| Crystal | Symmetry | Case | Theory | Remark | Result |
|---|---|---|---|---|---|
| adsorbate-free Mo(110) | - | band of the bend of CH bonded to two C and two Mo (mixed with the C-C stretch of CH bonded to two C and two Mo; the 6th highest in wavenumber of 7 such; 4 modes per cell) at the reacting site before the step C5H5* → C5H4* + H* (earlier: Cp is adsorbed alone), A$_{cell}$ = 1.1 nm² | r2SCAN+rVV10 | - | band composition (share of the assigned motion) 60 % |
| rutile TiO$_2$ | - | ruthenium at the titanium position, charge +1, spin 3/2, about D2h symmetry, nucleus: O with 3 Ti at 1.94 to 1.99 Å, 4.57 Å from the atom with the most spin, mean of 8 alike | PBEsol on HSE06 geometries | - | a$_{iso}$(¹⁷O) -0.12 MHz; uniaxial hyperfine constant b of the oxygen-17 nucleus (A∥ = a + 2b) -0.36 MHz; N↑ − N↓ in the atom's Voronoi cell 0.005 electrons |
| In_Si near the Si$_3$N$_4$/Si(001) interface | - | z = 3.9 Å into Si, with z = 0 at interface 1 | DFT-r2SCAN | one site in one model; a metastable level in HSE06; the same calculation in HSE06 missed its lab check | energy of the 0/-1 charge transition level above the valence-band maximum of silicon 0.09 eV |
| gaseous Ge(OH)(iPr-amd)⁺ | - | doublet, cation of: (N,N'-diisopropylacetamidinato)(hydroxo)germanium | ωB97X-D3(BJ) | - | zero-point energy 7.073 eV |
| amorphous indium gallium zinc oxide with an atomic ratio of In:Ga:Zn = 4:2:3 | - | Ga atom (with a share of the trapped electrons; neighbours O at 1.90, 1.93 and 2.04 Å; nearest metal Zn at 2.60 Å; 1.69 Å from the defect) at an O vacancy (charge 0; the missing O was bonded to 1 In, 1 Ga and 1 Zn; nearest metals Ga at 1.7 Å, Zn at 1.9 Å, In at 2.4 Å, Zn at 3.0 Å and Zn at 3.5 Å) | DFT-r2SCAN | a learned potential made the glass | gain ΔN$_s$ in sphere-integrated s-state occupation, referenced to the same atom in the defect-free system 0.16 |
| monoclinic HfO$_2$(001) hydroxylated to 7.6 bridged OH groups/nm² | - | surface O atom (bonded to 2 Hf, and to Si of the adsorbate; accepting an H bond from O; 0.2 Å below the adsorbate-free surface's top heavy atom) beside intact adsorbed SiF4, coverage = 0.95/nm2 | r2SCAN+rVV10 | - | shortest O–Hf bond length 2.12 Å; maximum O–Hf bond length 2.14 Å; surface–adsorbate O–Si bond length 1.69 Å; r(H···A) as hydrogen-bond acceptor from O–H 1.89 Å |
| adsorbate-free W(110) | - | surface W atom (bonded to H and 10 W, and to C and Mo of the adsorbate; 0.1 Å above the adsorbate-free surface's top heavy atom) beside intact adsorbed Mo(C6H6)2, coverage = 0.88/nm2 | PBEsol ΔSCF on r2SCAN+rVV10 geometries | its lab check passed, but had no case like this; partly dissociated, with a bond stretched by over 18% | W 4f7/2 core-level binding energy (CLBE, Fermi-level reference, aligned to one measured peak) 31.35 eV; XPS chemical shift of W 4f7/2 from the substrate component -0.04 eV |
| amorphous HfSiO4 | - | reaction Hf-O + CH3OH → Hf-OCH3 + H-O of one molecule with one Hf-O bond, at one 1.87 Å bond picked for a low product, with the attacked Hf bonded to 6 O, and the leaving O to 2 Hf at an angle of 149° to the bond | PBE0-D3(BJ) on r2SCAN+rVV10 geometries | a learned potential made the glass | calculated Γ-point band gap of the cell before the molecule is introduced 6.71 eV; calculated supercell band gap at Γ with the unreacted molecule nearby 6.56 eV |
| gas-phase DEA to Ge(allyl)Cl$_3$ giving GeCl$_3$ + allyl⁻ | - | - | CCSD(T)//ωB97X-D3(BJ) | not checked against measurements | E$_{th}$ (thermochemical, 0 K) 2.33 eV |
| complex between the products RhI$_3$ and HCl of the gas-phase RhClI$_2$ + HI protolysis | - | spin multiplicity 1 | PBE0-D3(BJ)//ωB97X-D3(BJ) | not checked against measurements; a ground state's spin is unsure | enthalpy at 298 K with respect to the infinitely separated reactants -96.2 kJ/mol |
| orthorhombic GeSe | - | bismuth at the selenium position | DFT-HSE06 | a further charge may be stable; not checked against measurements | lowest stable net charge -1 e |
| tetragonal BaTiO3 | P4mm | B on Ti's site | DFT-HSE06 | the perfect host is probably unstable at 0 K; this charge state isn't settled | nearest-neighbor B-O distance (charge state +1) 1.38 Å; distance of the B atom from the lattice site, charge +1 0.96 Å |
| the aqueous equilibrium [Au(C2H8N2)(H2O)2]³⁺ + C2H8N2 ⇌ [Au(C2H8N2)2]³⁺ + 2 H2O | - | ligand, in any protonation state: ethylenediamine | ωB97M-V/SMD//B3LYP-D4 with no outer waters | this method missed its lab check; the method's mean absolute error on like measurements is 9.3 log units | log K for binding at 25 °C 37.6; Δ$_r$G⦵(25 °C) -214.6 kJ/mol |
| Al$_3$Pd$_2$ | #164 | (11$\bar{2}$0) slab, D513 structure, 16.9 Å slab, relaxed in the 1×1 cell, cut between atomic planes 2.11 Å apart, with Pd and Al outermost on both sides | DFT-r2SCAN | - | E$_{vac}$ − E$_F$ 4.76 eV |
| bare beta-Ga$_2$O$_3$ (010) | - | band of the Mo-O stretch of O bonded to two Ga and Mo (mixed with the Ga-O stretch of O bonded to two Ga and Mo; skeletal bend at Ga bonded to five O; one mode per cell) at the reacting site after the step MoO2Cl2 → MoO2Cl* + Cl*, A$_{cell}$ = 1.4 nm² | rev-vdW-DF2 | other bonds also changed, which the equation doesn't show; the product may have lower forms | average length of the stretching bonds 1.950 Å |
| diamond cubic Si | - | substitutional gold dopant complexed with a vanadium interstitial defect, charge -1, spin 3/2, about C3v symmetry, nucleus: Si with 4 Si at 2.32 to 2.43 Å and 1 V at 2.49 Å, 2.49 Å from the atom with the most spin, mean of 3 alike | PBEsol on HSE06 geometries | sensitive to the k-mesh | N↑ − N↓ in the atom's Voronoi cell 0.094 electrons |
| ZnTe (F-43m) with Br replacing 3.12% of the Te atoms (5.6×10²⁰ cm⁻³) | - | neutral dopant repeated periodically, cell clamped at the dopant-free r2SCAN+rVV10 lattice, SO coupling ignored | TASK on r2SCAN geometries | the same calculation in HSE06 missed its lab check; the sampled k-points may miss some valleys | shift of the absorption edge to higher energy in the dopant-free host with the same number of extra electrons in jellium 0.506 eV; optical effective mass of the undoped host with the same number of electrons added in a jellium background 0.269 mₑ; unscreened ħω_p (undoped host, same electron count, jellium background) 1.69 eV |
| amorphous In-Ga-Zn oxide (In:Ga:Zn = 2:1:3) | - | O atom (of a hydroxyl; neighbours Ga at 1.95 Å (which has 5 O), In at 2.15 Å (6 O); H at 1.011 Å; 1.01 Å from the defect) at interstitial H (charge -1; as a hydroxyl; nearest metals Ga at 2.3 Å, In at 2.7 Å, Zn at 2.7 Å, In at 2.9 Å and In at 3.0 Å) | DFT-r2SCAN | such values missed their lab check; a learned potential made the glass; the structure isn't a minimum in HSE06; it may ionize in a larger cell; metals trap two of the electrons, and in HSE06 such forms are almost never as stable as charge +1 | NQCC C_Q for ¹⁷O 4.51 MHz; η$_Q$ 0.72 |
| the reaction Al(CH3)* → Al* + CH3* on Al/Rh-terminated RhAl(110) precovered with 4.0 Cl per nm² | - | 1.01 nm² cell | harmonic transition-state theory on r2SCAN+rVV10//rev-vdW-DF2 | the same calculation in rev-vdW-DF2 missed its lab check on clean surfaces' barriers; the layer rearranges into a higher form than its reference, and a lower one may exist; an adsorbed state may be short-lived; the barrier may be too high, as the path starts above the reactants' lowest state | log10 k$_b$ (s⁻¹ per site, unit coverages) at 300 °C 10.1 |
| amorphous indium gallium zinc oxide with an atomic ratio of In:Ga:Zn = 1:2:1 | - | O atom (bonded to 1 In, 1 Ga and 2 Zn; 3.38 Å from the defect) at an O vacancy holding one H (charge -1; as H on metal; the missing O was bonded to 1 In, 1 Ga and 1 Zn; nearest metals Ga at 1.6 Å, Zn at 1.7 Å, In at 2.5 Å, Zn at 3.2 Å and Ga at 3.2 Å) | LAK on r2SCAN geometries | such values missed their lab check; a learned potential made the glass; metals trap two of the electrons, and in HSE06 such forms are almost never as stable as charge +1 | NQCC C_Q for ¹⁷O 2.36 MHz |
| N adsorbed on Al-terminated NiAl(100) | - | 1.5 nitrogen atoms per square nanometre, energetically most favourable site | rev-vdW-DF2 | - | perpendicular height of nitrogen measured from the outermost atoms of the clean surface 0.56 Å; d$_{min}$(N–Al) 2.01 Å; d$_{min}$(N–Ni) 2.20 Å; Bader charge of the nitrogen atom -2.25 e |
| SiI$_3$CH$_2$CHCH$_2$* → SiI$_2$CH$_2$CHCH$_2$* + I* on the Ni/Si-terminated NiSi(010) surface (lattice parameters b < a < c) | - | - | harmonic transition-state theory on RPBE//rev-vdW-DF2 | - | log10 of the rate constant of the forward reaction in s⁻¹ at 200 °C 10.2; log10 of the rate constant of the forward reaction in s⁻¹ at 300 °C 10.7; log10 of the rate constant of the forward reaction in s⁻¹ at 400 °C 11.0; log10 k$_b$ (s⁻¹ per site, unit coverages) at 300 °C -1.6; log10 of the reactive uptake coefficient per gas-surface collision at T = 300 °C -5.2 |
| O vacancy near the (11$\bar{2}$0)-oriented 4H-SiC/SiO$_2$ interface | - | 5.0 Å into the amorphous SiO2 from interface 1, total charge 0, reaction: Si-Si + H2 → Si-H + H-Si | RPBE + transition-state theory with a kT/h prefactor | one path at one site in one model; not checked against measurements | decadic logarithm of the forward rate constant in 1/s, corrected for zero-point energy, at 125 °C -14.0; decadic logarithm of the forward rate constant in 1/s, corrected for zero-point energy, at 400 °C -2.8; common logarithm of the zero-point-corrected back-reaction rate in s⁻¹ at 125 °C -18.0; common logarithm of the zero-point-corrected back-reaction rate in s⁻¹ at 400 °C -5.2 |
| zinc blende AlN with Mg on 12.5% of the cation sites and compensating vacancies on 4.17% of the N sites | - | stress-free, one quasi-random Al42Mg6N46 cell | HSE06 on r2SCAN+rVV10 geometries | this method missed its lab check | calculated bandgap (counting any defect levels) 2.12 eV |